Computed values

When Mg<sub>2</sub>CdZn<sub>2</sub>Se<sub>5</sub> (space group I-4m2) is calculated with r2SCAN0, the computed minimum direct energy gap is 3.435 eV. We ran r2SCAN on a sheet of ordered Hf<sub>0.8</sub>Zr<sub>0.2</sub>Se<sub>2</sub> (isotropic in-plane strain of +1.5%) and found that its computed minimum direct energy gap is 1.662 eV.